r2SCAN+D3(BJ) predicts that Na2BaSrBi2 in P-4m2 has a static dielectric constant of 10.1.

r²SCAN predicts that tetragonal GeLi2MgTe4 in I-4 has a static dielectric constant of 8.3.

PBEsol+D3(BJ) gives AcScTeO6 in P312 a static dielectric constant of 14.1.

GGA-PBEsol predicts that trigonal LaO6PbSb in P312 (external pressure of 5 GPa) has a static dielectric constant of 15.2.

r²SCAN predicts that orthorhombic F2HNa3 in Immm (uniaxial strain ε = -1.6% along [001]) has a static dielectric constant of 5.5.

r2SCAN+D3(BJ)-ATM gives cubic Cs6OTe2 in Fm-3m a static dielectric constant of 9.7.

r²SCAN predicts that InAlPAs in P3m1 has a static dielectric constant of 11.3.

GGA-PBEsol gives half-Heusler GeHfPt a static dielectric constant of 20.2.

GGA-PBEsol gives rhombohedral AgF6Na in R-3 (uniaxial strain ε = +1% along [1-100]) a static dielectric constant of 4.5.

GGA-PBEsol predicts that La2O3 in Pnma has a static dielectric constant of 36.1. Experimentally, La2O3 (P-3m1) has a static permittivity of 30 (approximate).

r²SCAN predicts that tetragonal OPoSr2 in P4/nmm (+4.5% shear deformation between [001] and [110]) has a static dielectric constant of 13.0.

r²SCAN gives rhombohedral F6PdSr in R-3m a static dielectric constant of 9.4.

GGA-PBEsol predicts that cubic N2Si in Pa-3 (uniaxial strain ε = +1% along [110]) has a static dielectric constant of 11.2.

GGA-PBEsol gives AlBPSb in P3m1 (remark: doubtful) a static dielectric constant of 11.7.

GGA-PBEsol gives Rb2PdF3Cl in Amm2 a static dielectric constant of 5.4.

GGA-PBEsol gives rhombohedral AgCl4Li3 in R3m ((0001) in-plane biaxial strain of +2%, no out-of-plane cell relaxation) a static dielectric constant of 5.4.